Computed values

According to rev-vdW-DF2//r2SCAN+rVV10, HfCl4 adsorbed on a full inhibitor layer of HCOOH (bound by HCOOH + OH* → CHO2* + H2O; 4.1 per nm²) on a-SiO₂ (4.1 OH/nm²) (cell footprint 1.45 nm²) (remark: not checked against measurements; one patch of a glass that a learned potential made; the slab has a lower form) has an adsorption energy of the intact molecule, negative when bound of -1.01 eV. At the optB88-vdW//r2SCAN+rVV10 level, RuO4 adsorbed on a full inhibitor layer of pivalic acid (bound by tBuCOOH → C5H9O2* + ½ H2; 3.8 per nm²) on clean Ru(0001) (cell footprint 1.57 nm²) (remark: not checked against measurements; its electronic state is in doubt; the inhibitors move aside, over an unknown barrier) shows an adsorption energy of the intact molecule, negative when bound of -4.17 eV. At the HSE06-D3(BJ)//r2SCAN+rVV10 level, benzotriazole adsorbed on a-HfO₂ (6.7 OH/nm²) (cell footprint 1.19 nm²) (remark: not checked against measurements; one patch of a glass that a learned potential made) shows an adsorption energy of the intact molecule, negative when bound of -1.71 eV. According to optB88-vdW//r2SCAN+rVV10, MoCl5 adsorbed on a full inhibitor layer of trimethoxy(phenyl)silane (bound by SiPh(OMe)3 → SiC9H13O3* + ½ H2; 1.3 per nm²), less one molecule per cell, on clean W(110) (cell footprint 1.48 nm²) (remark: not checked against measurements) has an adsorption energy of the intact molecule, negative when bound of -6.19 eV.